DFT results

## Ag3 Au3 In2 (Pmm2, #25)
GGA-PBEsol results
D_calc: 13.10 g/cm3
mean nearest-neighbour distance: 2.864 Å
unit cell dimension a: 3.022 Å
Au–neighbour distance averaged over the 10 closest atoms: 2.930 Å

## ordered InAl0.5Ga0.5O3 (Pm, #6)
GGA-PBE results
D_calc: 6.045 g/cm3
mean nearest-neighbour distance: 1.973 Å
unit cell dimension a: 5.742 Å
lattice constant b: 3.313 Å
length of lattice vector c: 6.391 Å
conventional-cell β: 107.4 degrees

## Al1 Ga1 O3 (R3c, #161)
GGA-PBEsol results
D_calc: 5.280 g/cm3
mean nearest-neighbour distance: 1.885 Å
unit cell dimension a: 4.888 Å
length of lattice vector c: 13.20 Å
Al–neighbour distance averaged over the 6 closest atoms: 1.923 Å
Ga–neighbour distance averaged over the 6 closest atoms: 2.003 Å

## ordered In0.5Ga0.5Sb0.25P0.75 (Cmm2, #35)
GGA-PBE results
D_calc: 4.699 g/cm3
mean nearest-neighbour distance: 2.502 Å
unit cell dimension a: 8.287 Å
lattice constant b: 8.370 Å
length of lattice vector c: 5.948 Å
In–neighbour distance averaged over the 4 closest atoms: 2.632 Å